Q: What does r²SCAN give for Ni₄Rh₇Ir (P1̄)?
A: The μ_Ir is 0.24 μB.

Q: What does r²SCAN+U give for CrV(P₂O₇)₂ (P1)?
A: The μ_Cr is 2.41 μB and the μ_V is 0.06 μB.

Task: estimate the r²SCAN+rVV10 result for KLiIrCl6 (P-31c).
Answer: μ_Ir 0.53 μB

Task: estimate the r²SCAN+U+rVV10 result for C₈H₁₈Cl₃FeN₂O₆ (C2).
Answer: μ_Fe 4.00 μB

Task: estimate the r²SCAN result for CuMnHfSe₄ (Imma).
Answer: μ_Cu -0.10 μB, μ_Mn 4.04 μB and μ_Hf 0.04 μB

Task: estimate the r²SCAN result for PdPt₅Cu₄ (P4/mmm).
Answer: μ_Pd 0.11 μB

Q: What does r²SCAN+rVV10 give for Tl3Bi2TiTe6 (C2/m)?
A: The μ_Ti is 0.96 μB.

Task: estimate the r²SCAN+rVV10 result for AmO₂(H₂AsO₄)₂·H₂O (C2/c).
Answer: μ_Am 2.55 μB

Q: What does r²SCAN give for Ti₅NbAl₆ (Immm)?
A: The μ_Nb is 0.22 μB.

Task: estimate the r²SCAN+U+rVV10 result for ScCrO₂Br₂ (Pmm2).
Answer: μ_Cr 2.51 μB

Q: What does r²SCAN give for Sc₁₂Co₆Pd (Im3̄)?
A: The μ_Sc is 0.15 μB and the μ_Co is -0.73 μB.

Q: What does r²SCAN give for Ca₂Ce₃PuN₆ (C2/m)?
A: The μ_Pu is 4.14 μB.